Calculated properties

DFT (r2SCAN) gives a neutral vacancy on the O sublattice (VO) (site 2 of 3) in TiBaO3 (No. 12) (30-atom supercell, referenced to the pure elements) an energy of formation of 6.01 eV. hybrid DFT (HSE06) predicts that a neutral interstitial C atom (C_{i}) in RhIr (No. 166) (32-atom simulation cell, Rh-rich chemical potentials) (remark: doubtful: it includes the strain energy of another functional's geometry) has an energy of formation of 1.44 eV. hybrid DFT (HSE06) gives a neutral vacancy on the Al sublattice (VAl) (site 1 of 3) in Al3Ag7 (No. 1) (30-atom simulation cell, Al-rich chemical potentials) (remark: doubtful: it includes the strain energy of another functional's geometry) an energy of formation of 0.70 eV. DFT (r2SCAN) gives a neutral vacancy on the Al sublattice (VAl) (site 4 of 4) in Al4Ga2InN7 (No. 160) (42-atom supercell, referenced to the pure elements) an energy of formation of 9.39 eV. MACE-MPA-0 (machine-learned potential) predicts that a neutral Rh vacancy in Fe4Rh4Ni5 (P-1) (26-atom cell, from the pure elements) has an energy of formation of 1.67 eV. PET-OMAD-S (machine-learned potential) predicts that a neutral vacancy on the N sublattice (VN) (site 8 of 8) in TiZr4Hf3N8 (No. 8) (48-atom supercell, referenced to the pure elements) has an energy of formation of 3.51 eV. r²SCAN+rVV10 gives a neutral vacancy on the Pd sublattice (VPd) (site 2 of 5) in Pd14MnNb (No. 123) (32-atom supercell, referenced to the pure elements) an energy of formation of 1.47 eV. SevenNet-0+D3(BJ) (machine-learned potential) predicts that a neutral N vacancy (site 4 of 6) in InGa3Al2N6 (P3m1) (36-atom cell, from the pure elements) has an energy of formation of 3.99 eV.